We ran r2SCAN+rVV10 on HgNpGeI6 in P312 and found that its volume per atom is 43.6 A^3/atom.
When Sc5SbTe4 in I4/m is calculated with r2SCAN+rVV10, the formation energy is -1.28 eV per atom.
When ordered WTe0.5S1.5 in P-6m2 is calculated with r2SCAN+rVV10, the NN W–S separation is 2.43 Å and the NN W–Te separation is 2.69 Å.
We ran DFT (r2SCAN) on Ta2V in Cmcm and found that its formation energy is -0.02 eV per atom.
When Rb2Pu3TiO12 in R-3 is calculated with r2SCAN+U, the theoretical band gap is 1.26 eV.
When NbPd12Au3 in P4/mmm is calculated with DFT (r2SCAN), the plasma energy ħω_p is 3.79 eV, the root mean square (RMS) electron velocity on the Fermi surface is 3.35 ×10⁵ m/s, the ρ·λ is 14.3 ×10⁻¹⁶ Ω m², the minimum plasma frequency is 3.11 eV, the Drude plasma energy (maximum over directions) is 4.08 eV and the best-axis ρλ is 12.5 ×10⁻¹⁶ Ω m².
When TiVIr2 in Cmcm is calculated with DFT (r2SCAN) (remark: metallic, and in good metals electrons carry most of the heat), the bulk/shear modulus ratio is 2.20, the longitudinal elastic wave velocity (vl) is 5.39 km/s, the transverse speed of sound is 2.87 km/s, the average acoustic velocity is 3.20 km/s, the θD is 393 K and the minimum lattice contribution to the thermal conductivity is 1.0 W m-1 K-1.
When CsPbAsO4 in P21/m is calculated with DFT (r2SCAN), the CBM effective mass is 0.87 m_0.
We ran r2SCAN+U on Cs3Li2CeBr8 in P-3m1 and found that its Cs 5p electron count per atom (filled states) is 6.0, its cesium 5p band centre (filled states only, valence band top at zero) is -7.60 eV, its Ce 5d electron count per atom (filled states) is 1.7, its Ce 4f electron count per atom (filled states) is 1.2, its cerium 4f band centre (filled states only, valence band top at zero) is -0.16 eV and its Br 4p electron count per atom (filled states) is 5.6.
When ZnPt2Se3 in P-3m1 is calculated with hybrid DFT (HSE06), the theoretical band gap is 0.00 eV.
When SrAu2Ga in R-3m is calculated with DFT (r2SCAN), the Im ε_inter at ħω = 3 eV is 5.6 and the Im ε_inter at ħω = 5 eV is 4.4.
We ran hybrid DFT (HSE06) on MnSc2ZrS6 in R3 and found that its theoretical band gap is 2.26 eV.
When ordered Rb0.4Li0.6Br in C2/m is calculated with r2SCAN+rVV10, the average Bader charge of Rb is 0.84 e, the average Bader charge of Li is 0.90 e and the average Bader charge of Br is -0.88 e.
We ran DFT (r2SCAN) on HfTi2Ni3PdAs4 in Pm and found that its D(EF) is 0.15 per eV per atom.
We ran r2SCAN+rVV10 on Ca4Ag3Bi8 in P-4m2 and found that its Ca 3d PDOS at EF (states/eV/Ca atom) is 0.35, its Ag 4d PDOS at EF (states/eV/Ag atom) is 0.084, its Bi 6s PDOS at EF (states/eV/Bi atom) is 0.024 and its Bi 6p PDOS at EF (states/eV/Bi atom) is 0.73.
We ran r2SCAN+rVV10 on Rb2LiNp3S8 in P1 and found that its electron DOS effective mass is 4.9 m_0, its conduction-band effective DOS at 300 K is 2.8e+20 cm⁻³, its spacing of the two lowest conduction bands in the spin channel of the CBM is 0.16 eV, its energy of the opposite-spin conduction band minimum above the CBM is 1.08 eV, its effective mass of a hole (m*h) is 4.8 m_0 and its hole DOS effective mass is 3.8 m_0.